amorphous Ga-Zn oxide (Ga:Zn = 1:1), O atom (bonded to 2 Ga and 1 Zn; 2.91 Å from the defect) at an O vacancy (charge +2; the missing O was bonded to 3 Ga; nearest metals Ga at 1.8 Å, Ga at 2.2 Å, Ga at 2.5 Å, Zn at 2.9 Å and Zn at 3.8 Å) / HSE06 on r2SCAN geometries (remark: such values missed their lab check; a learned potential made the glass; includes a lasting rearrangement of the glass) / quadrupole coupling C_Q of ¹⁷O: 3.75 MHz